Simulation summary

crystal; system; functional; remark; vacuum-level shift upon adsorption (vs. the adsorbate-free surface) [eV]
bixbyite-phase In₂O₃(111) after hydroxylation, with 3.4 OH/nm² in bridging positions; adsorbed product of the step OH* + N2H4 → NHNH2* + H2O, at a coverage of 0.56/nm²; r2SCAN on r2SCAN+rVV10 geometries; the product may have lower forms; -0.29